Simulation summary

We ran optPBE-vdW on Fe2Ni9As in P4/mmm (under 7.5 GPa) and found that its density of states N(E) averaged over approximately EF ± 0.4 eV is 0.933 states/eV per atom, its spin polarization near the Fermi level is -47.32 % and its maximum atom-resolved spin moment is 2.864 μ_B.